Simulation summary

| formula | space group | case | method | remark | substitution energy [eV] |
|---|---|---|---|---|---|
| Cr3Si-type Ti3Pt | - | vanadium at the Ti position, 1 out of 24 | r²SCAN | - | 0.16 |
| 4H-ZnS | #186 | Pb_Zn (site 1 of 2), 1 out of 16 | HSE | doubtful: it includes the strain energy of another functional's geometry | 2.34 |
| Hf2TiV2S10 | #164 | Bi_V, 1 out of 6 | GAM | doubtful: it includes the strain energy of another functional's geometry | 1.14 |
| YPtPdIn | #216 | Cu_Pt, 1 out of 8 | PET-MAD-S 1.6 (machine-learned potential) | - | 1.48 |
| Sn2GeSi2 | #2 | As_Ge, 1 out of 6 | r²SCAN | - | 0.38 |
| Ti5Ge3 | #193 | Au_Ge, 1 out of 12 | MS0 | doubtful: it includes the strain energy of another functional's geometry | 0.94 |
| AlB2-type YB2 | #191 | Ga_B, 1 out of 16 | HSE | doubtful: it includes the strain energy of another functional's geometry | 1.19 |
| BaRh3Ge2 | #191 | Al_Ge, 1 out of 12 | r²SCAN | - | -0.09 |
| ZrPtIn5 | P4/mmm | Pd substituting for Pt, 1 in 4 | mBEEF | doubtful: it includes the strain energy of another functional's geometry | 0.09 |
| In2Ga4As3Sb3 | #157 | Si_As, 1 out of 9 | GGA-PBEsol | - | 1.08 |
| rhombohedral Bi2Te3 | - | Ru_Bi, 1 out of 14 | PET-OMAD-S (machine-learned potential) | doubtful: it includes the strain energy of another functional's geometry | 1.18 |
| CaCrF5 | #15 | O_F (site 2 of 3), 1 out of 20 | r²SCAN | - | 2.61 |
| Sr3ScTi2O9 | #164 | F_O (next to 2 Ti), 1 out of 18 | HSE | - | -4.17 |
| GaAlBN3 | P21 | Ge substituting for B, 1 in 6 | DFT-LDA | doubtful: it includes the strain energy of another functional's geometry | 4.81 |
| Rb2ThSnS4 | #10 | Cs_Rb (site 2 of 2), 1 out of 8 | HSE | - | 0.05 |
| MgTaPd6 | #123 | Cu_Mg, 1 out of 4 | GGA-PBEsol | - | 1.85 |
| AgAs2 | P21/c | Cd substituting for Ag, 1 in 8 | HSE | - | 0.36 |
| SrMg2H6 | #162 | Au_Mg, 1 out of 6 | r²SCAN | - | 2.43 |
| D022 TaAl3 | #139 | Fe_Al (site 1 of 2), 1 out of 27 | GGA-PBEsol | - | 0.99 |
| Zr5Sn3Si | #193 | Al_Si, 1 out of 4 | GGA-PBEsol | - | 1.14 |
| ZrCuGaGe | #129 | Zn_Cu, 1 out of 8 | DFT-LDA | doubtful: it includes the strain energy of another functional's geometry | -0.11 |
| Sn8Ge7Si | P1 | P substituting for Ge (site 6 of 7), 1 in 14 | GGA-PBEsol | - | 0.37 |
| rock-salt InAs | #225 | Ta_In, 1 out of 16 | GGA-PBEsol | doubtful | -0.16 |
| Ca3Ni2Zn2Sb4 | #164 | Cu_Zn, 1 out of 6 | r²SCAN+SOC | doubtful: it includes the strain energy of another functional's geometry | 0.53 |
| Ti3V2CrC6 | #12 | Hf_Ti (site 1 of 2), 1 out of 6 | PET-OMat-S (machine-learned potential) | - | 0.31 |
| Mo2C | #162 | Hf_Mo, 1 out of 18 | r²SCAN-L | doubtful: it includes the strain energy of another functional's geometry | -1.38 |
| Li5CuO4 | #12 | Ag_Cu, 1 out of 7 | PET-OMat-S (machine-learned potential) | - | 1.03 |
| GdLa3O | #65 | Sc_Gd, 1 out of 6 | PET-OMat-S (machine-learned potential) | - | -0.02 |
| PtBiSe | #198 | Pb_Bi, 1 out of 8 | PET-OMAD-S (machine-learned potential) | - | -0.14 |
| WMoS2Te2 | #11 | P_S (next to 3 W), 1 out of 8 | rVV10 | - | 1.45 |
| Ti3Ag2 | #139 | Pb_Ag, 1 out of 18 | r²SCAN | doubtful: the cells may differ in a second way, such as a distortion that only some of them made, so their differences needn't come from the stated change | -0.05 |
| PbSi5Ge6 | P3m1 | Bi substituting for Ge (site 2 of 6), 1 in 18 | PET-OMat-S (machine-learned potential) | - | 0.61 |